According to rVV10+SOC, Re₄S₅Se₃ [P3m1] (fixed W₄S₅Se₃ cell) (remark: doubtful) has a net magnetic moment μ of 0.03 μ_B/atom.

At the HSE06 hybrid DFT level, VZr₂HfN₄ [P2/m] (fixed HfZr₂TaN₄ cell) shows a net magnetic moment μ of 0.21 μ_B/atom.

At the r2SCAN+rVV10 level, Mn₃Nb₂Ti [P4/mmm] (uniaxially strained by +1% along [100], zero transverse strain) shows a net magnetic moment μ of 0.09 μ_B/atom.

According to HSE06 hybrid DFT, BaMnFeP2 [I-4m2] (remark: doubtful: the cells may be in different spin or electronic states, so their differences needn't come from the stated change) has a net magnetic moment μ of 1.40 μ_B/atom.

At the EV93 level, PdFeMn [I4mm] (remark: not the ground state) shows a net magnetic moment μ of 2.28 μ_B/atom.

According to HSE06 hybrid DFT, Co₂MnMg [P4/mmm] (-1.5% (001) biaxial strain) (remark: doubtful: it relaxed to a cell whose proportions differ from the given one's by over 8%) has a net magnetic moment μ of 1.91 μ_B/atom.

In the lab, Mn3Ge (D0_22, I4/mmm) shows a saturation moment per atom of 0.23 μB (298 K, composition Mn3.4Ge). According to r2SCAN+SOC, L12 Mn3Ge [Pm-3m] has a net magnetic moment μ of 2.35 μ_B/atom.

According to LDA (VWN), Au₅Mn [P-62m] has a net magnetic moment μ of 0.71 μ_B/atom.

At the r2SCAN meta-GGA level, Mn₂La₂O₃Te₂ [I4/mmm] (-1.6% (100) biaxial strain) shows a net magnetic moment μ of 0.00 μ_B/atom.

At the DFT (PBEsol) level, InMn [P6/mmm] shows a net magnetic moment μ of 1.38 μ_B/atom.

At the r2SCAN+rVV10 level, WVSe₂Te₂ [P3m1] (fixed TaWSe₂Te₂ cell) shows a net magnetic moment μ of 0.17 μ_B/atom.

At the r2SCAN+SOC level, MnAsSe₄ [P-1] shows a net magnetic moment μ of 0.40 μ_B/atom.

At the rev-vdW-DF2+SOC level, inverse Heusler Mn2FeAl [F-43m] (on the lattice of Mn2FeGa) (remark: doubtful) shows a net magnetic moment μ of 0.25 μ_B/atom.

According to rSCAN, AlTi₄Mg₃ [P4/mmm] (fixed Mg₃Sc₄Al cell) has a net magnetic moment μ of 0.64 μ_B/atom.

At the DFT (PBEsol) level, MoCs₂F₅ [P4/mmm] (-1.5% (001) biaxial strain) (remark: not the ground state) shows a net magnetic moment μ of 0.38 μ_B/atom.

According to M05, wolframite-type MoNiO₄ (remark: not the ground state) has a net magnetic moment μ of 0.33 μ_B/atom.